DFT results

titanium dioxide (101) (I4_1/amd)/niobium pentoxide (100) heterointerface by r²SCAN+rVV10 with HSE06 band edges -> ΔEv (TiO2 relative to Nb2O5) 0.196 eV, ΔEc (TiO2 relative to Nb2O5) -0.319 eV
magnesium titanate (01-12)/gallium phosphide (110) heterointerface by r²SCAN+rVV10 with HSE06 band edges -> ΔEv (MgTiO3 relative to GaP) -2.90 eV, ΔEc (MgTiO3 relative to GaP) 0.151 eV
aluminum nitride (10-10)/gold(I) iodide (001) heterointerface by r²SCAN+rVV10 with HSE06 band edges -> ΔEv (AlN relative to AuI) -1.43 eV, ΔEc (AlN relative to AuI) 2.12 eV
Fm-3m SrO(100) on Cmcm La3TaO7(001) by r²SCAN+rVV10 with HSE06 band edges -> ΔEv (SrO relative to La3TaO7) -0.321 eV, ΔEc (SrO relative to La3TaO7) -0.474 eV
yttrium oxyfluoride (0001)/tungsten disulfide (0001) heterointerface by r²SCAN+rVV10 with HSE06 band edges -> ΔEv (YOF relative to WS2) -2.23 eV, ΔEc (YOF relative to WS2) 2.93 eV
nickel chloride (0001)/scandium vanadate (100) heterointerface by r²SCAN+rVV10 with HSE06 band edges -> ΔEv (NiCl2 relative to ScVO4) 0.522 eV, ΔEc (NiCl2 relative to ScVO4) 0.617 eV
tantalum(V) nitride (110)/cadmium diphosphide (100) heterointerface by r²SCAN+rVV10 with HSE06 band edges -> ΔEv (Ta3N5 relative to CdP2) -0.981 eV, ΔEc (Ta3N5 relative to CdP2) -0.863 eV
titanium dioxide (101) (I4_1/amd)/barium zirconate (110) heterointerface by r²SCAN+rVV10 with HSE06 band edges -> ΔEv (TiO2 relative to BaZrO3) -0.00838 eV, ΔEc (TiO2 relative to BaZrO3) -1.10 eV
Fm-3m CdO(100) on F-43m AlP(100) by r²SCAN+rVV10 with HSE06 band edges -> ΔEv (CdO relative to AlP) -0.903 eV, ΔEc (CdO relative to AlP) -2.29 eV
F-43m GaN(100) on F-43m ScAuSn(100), fit 2 by r²SCAN+rVV10 with HSE06 band edges -> ΔEv (GaN relative to ScAuSn) -2.70 eV, ΔEc (GaN relative to ScAuSn) 0.147 eV
barium fluoride (111)/calcium molybdate (001) heterointerface by r²SCAN+rVV10 with HSE06 band edges -> ΔEv (BaF2 relative to CaMoO4) -1.70 eV, ΔEc (BaF2 relative to CaMoO4) 2.32 eV
strontium hafnate (010)/LaCuO2(01-12) heterointerface by r²SCAN+rVV10 with HSE06 band edges -> ΔEv (SrHfO3 relative to LaCuO2) -0.483 eV, ΔEc (SrHfO3 relative to LaCuO2) 1.44 eV